First-principles data

BaCr2InO8 [P-3, No. 147] was studied in DFT-HSE06, where its theoretical energy gap equals 0.51 eV.

Within r2SCAN shifted to the HSE06 gap, CsS8V4 [C2, No. 5] is found to have a theoretical absorption edge offset above E_g of 0.03 eV, a photon energy hν at the 10 per micron onset of direct absorption of 0.80 eV, an α_dir(589 nm) of 32 per μm and a photovoltaic efficiency limit of a 0.5 μm film from direct optical transitions of 17.8 %.

Within DFT-r2SCAN, AuScY2 [Imm2, No. 44] is found to have a zz component of the Au electric-field-gradient tensor in its principal axis system of -15.4 ×10²¹ V/m² and an Au quadrupolar asymmetry parameter η_Q of 0.31.

Within r2SCAN shifted to the HSE06 gap + spin-orbit coupling, HfK2PbTe4 [P2/m, No. 10] is found to have an α_dir(589 nm) of 25 per μm.

ordered Mg0.5Zn0.5Te [Cm, No. 8] was studied in r2SCAN+rVV10, where its square root of the a-axis mean-square displacement of Mg at 298 K equals 0.139 Å, its rms displacement u_rms of Mg along [010] at T = 298 K equals 0.141 Å, its Mg c-axis RMS displacement at 298 K equals 0.136 Å, its square root of the a-axis mean-square displacement of Zn at 298 K equals 0.131 Å, its rms displacement u_rms of Zn along [010] at T = 298 K equals 0.134 Å and its Zn c-axis RMS displacement at 298 K equals 0.139 Å.

Within DFT-HSE06, the (110) surface of Cr2FeSe4 [C2/m, No. 12] (terminated by Se over Cr, from the bulk band edges) is found to have a conduction band minimum below the vacuum level of 4.54 eV.

Within r2SCAN with HSE06 band edges, Al replacing Ti in α-O5TiY2 (at the chemical potential limit most favorable to the defect) is found to have a formation energy with the Fermi level at midgap of 0.20 eV.

CoPV [Pnma, No. 62] was studied in DFT-r2SCAN (remark: The state that began with all its spins parallel has moments of quite other sizes, and lies 33 meV per spin above this order in r2SCAN, which is far less than in the model. So its spins don't follow the model, and none of these values can be relied on), where its Weiss constant θ equals -252 K, its magnon bandwidth equals 170 meV and its max. magnon speed equals 40 km/s.